At the r²SCAN+rVV10 + harmonic transition-state theory on rescaled r²SCAN geometries and vibrations level, Ar<sub>i</sub> migration in titanium monosilicide in Pnma, No. 62 (∥ [010], fastest axis) (remark: not checked against measurements; the small cell strains the interstitial, raising its energy; the small cell strains the saddle, raising its energy; the barrier for three-dimensional diffusion is at rougher settings; one hop wasn't confirmed by a DFT saddle, so a barrier may be higher; most of the impurity would be trapped at vacancies, so a measured diffusivity would be lower) shows a common logarithm of the diffusion constant in m² s⁻¹ at 100 °C of -24.9, a common logarithm of the diffusion constant in m² s⁻¹ at 400 °C of -16.6, a common logarithm of the diffusion constant in m² s⁻¹ at 800 °C of -12.8, an apparent activation energy of the diffusion coefficient at 400 °C of 1.38 eV and a common logarithm of the diffusion frequency factor D₀ in m²/s at 400 °C of -6.3.
At the HSE06 ΔSCF on r²SCAN geometries level, Ca on Ga's site next to interstitial F in wurtzite GaN in P63mc (charge -2, atom: Ca with 1 F at 2.08 Å and 4 N at 2.23 to 2.34 Å, part of the defect) (remark: such values missed their lab check, which had only other elements) shows a Ca 2p XPS chemical shift vs. Ca on the Ga site (q = -1) of -0.41 eV.